Simulation summary

At the r²SCAN+rVV10 level, InMe3 adsorbed on AlN(0001), with three F for every four top Al atoms (adsorbed without dissociation, 1.00/nm²) (remark: partly dissociated, with a bond stretched by over 18%; the slab has an unscreened polarization field; at best metastable, as a reacted form is lower in r2SCAN+rVV10; a bond of the surface opens) shows a q_ads (Bader, net) of 0.12 e and an adsorption-induced vacuum level shift of -1.02 eV.

At the rev-vdW-DF2 level, Al(CH₃)₂Cl adsorbed on the CH₃-precovered Al-terminated Al₃Ta(110) surface (8.6 CH₃/nm²) (slab cell with a surface area of 1.4 nm²) (remark: the layer has a lower arrangement that the search missed) shows a total net Bader charge summed over the adsorbate atoms of -0.01 e, an adsorption-induced work function shift Δφ of 0.33 eV and a harmonic ν_max of the adsorbate of 3019 cm^-1.

At the rev-vdW-DF2 level, NH₃* on hfac-precovered Rh(111) (1.3 hfac/nm²) (1.57 nm² cell, hfac: hexafluoroacetylacetonate) shows a total net Bader charge summed over the adsorbate atoms of 0.26 e, an adsorption-induced work function shift Δφ of -0.33 eV and a harmonic ν_max of the adsorbate of 3426 cm^-1.

According to rev-vdW-DF2, AlH(CH3)2 adsorbed on Al/Sc-terminated Al3Sc(111) precovered with 2.5 (MeCp) per nm² (slab cell with a surface area of 2.03 nm²) (remark: the surface itself rearranges; the layer rearranges into a higher form than its reference, and a lower one may exist; may include a further rebuilding of the surface) has a total net Bader charge summed over the adsorbate atoms of -0.35 e, an adsorption-induced work function shift Δφ of 0.10 eV and a harmonic ν_max of the adsorbate of 3041 cm^-1.

According to r²SCAN+rVV10, WF₆ on the bare IrO₂(110) surface (adsorbed without dissociation, 0.83/nm²) (remark: partly dissociated, with a bond stretched by over 18%; the thin slab distorts) has a q_ads (Bader, net) of -0.20 e and a ΔWF on adsorption of 0.79 eV.

According to rev-vdW-DF2, CH₃N(CH₃)NH on Pt(111) has a total net Bader charge summed over the adsorbate atoms of -0.01 e, a Δφ on adsorption at 1.29 nm² per adsorbate of -1.23 eV and a harmonic ν_max of the adsorbate of 3259 cm^-1.

According to rev-vdW-DF2, Al(acac)I adsorbed on Al/Cu-terminated θ-CuAl2(101) (acac: acetylacetonate) has a total net Bader charge summed over the adsorbate atoms of -1.06 e, a Δφ on adsorption at 1.41 nm² per adsorbate of -0.10 eV and a harmonic ν_max of the adsorbate of 3062 cm^-1.

According to rev-vdW-DF2, Co(iPr-amd)2 adsorbed on Si-terminated CoSi2(111) precovered with 4.0 CH3 per nm² (1.49 nm² cell, iPr-amd: N,N'-diisopropylacetamidinate) has a total net Bader charge summed over the adsorbate atoms of 0.18 e, an adsorption-induced work function shift Δφ of -0.78 eV and a harmonic ν_max of the adsorbate of 3071 cm^-1.

According to rev-vdW-DF2, SiH₃Cl adsorbate on RuSi(110) in the CsCl structure, terminated by both Ru and Si, carrying 13.4 preadsorbed O per nm² (slab cell with a surface area of 0.97 nm²) (remark: the surface itself rearranges; the layer rearranges into a lower form than its reference; it may split as it lands; the layer has a lower arrangement that the search missed; may include a further rebuilding of the surface) has a total net Bader charge summed over the adsorbate atoms of 0.03 e, an adsorption-induced work function shift Δφ of -0.19 eV and a harmonic ν_max of the adsorbate of 2217 cm^-1.

At the rev-vdW-DF2 level, MoO₂ on Si-terminated Mo₃Si(110) with 11.8 O atoms per nm² preadsorbed (slab cell with a surface area of 1.35 nm²) (remark: the surface itself rearranges; the layer rearranges into a higher form than its reference, and a lower one may exist; the layer has a lower arrangement that the search missed) shows a total net Bader charge summed over the adsorbate atoms of -1.35 e, an adsorption-induced work function shift Δφ of -0.08 eV and a harmonic ν_max of the adsorbate of 706 cm^-1.

At the rev-vdW-DF2 level, SiH₄ on the Si-terminated RhSi(011) surface (MnP type, axes b < a < c) with a precoverage of 10.1 F per nm² (slab cell with a surface area of 1.58 nm²) (remark: the surface itself rearranges; the layer rearranges into a lower form than its reference; an adsorbed state may be short-lived; it may split as it lands; may include a further rebuilding of the surface) shows a total net Bader charge summed over the adsorbate atoms of 0.19 e, an adsorption-induced work function shift Δφ of -0.38 eV and a harmonic ν_max of the adsorbate of 2250 cm^-1.

At the r²SCAN+rVV10 level, InMe3 adsorbed on diamond(111), with one H on each top C atom (adsorbed without dissociation, 1.14/nm²) shows a q_ads (Bader, net) of -0.04 e and an adsorption-induced vacuum level shift of 0.14 eV.

At the rev-vdW-DF2 level, AlH(pentane-2,4-dionate) adsorbed on Al-terminated Ni₂Al₃(101̄1) (acac: acetylacetonate) shows a total net Bader charge summed over the adsorbate atoms of -1.59 e, a Δφ on adsorption at 1.21 nm² per adsorbate of -0.04 eV and a harmonic ν_max of the adsorbate of 3060 cm^-1.

According to rev-vdW-DF2, Ru(CO) on Al-terminated RuAl(100) with 16.7 O atoms per nm² preadsorbed (slab cell with a surface area of 1.07 nm²) (remark: the surface itself rearranges; the layer rearranges into a lower form than its reference; the layer has a lower arrangement that the search missed) has a total net Bader charge summed over the adsorbate atoms of -0.25 e, an adsorption-induced work function shift Δφ of -0.12 eV and a harmonic ν_max of the adsorbate of 1944 cm^-1.

At the rev-vdW-DF2 level, HF adsorbed on Si-terminated TaSi2(10-12) precovered with 15.7 F per nm² (1.53 nm² cell) (remark: the surface itself rearranges; the layer rearranges into a lower form than its reference; the layer has a lower arrangement that the search missed; the search may have missed a lower arrangement of the layer; may include a further rebuilding of the surface) shows a total net Bader charge summed over the adsorbate atoms of -0.01 e, an adsorption-induced work function shift Δφ of 0.09 eV and a harmonic ν_max of the adsorbate of 3730 cm^-1.

At the rev-vdW-DF2 level, SiHCl₂ on Si-terminated NbSi₂(101̄2) with 11.7 F atoms per nm² preadsorbed (slab cell with a surface area of 1.53 nm²) (remark: the surface itself rearranges; the layer has a lower arrangement that the search missed; may include a further rebuilding of the surface) shows a total net Bader charge summed over the adsorbate atoms of -0.11 e, an adsorption-induced work function shift Δφ of 0.07 eV and a harmonic ν_max of the adsorbate of 2178 cm^-1.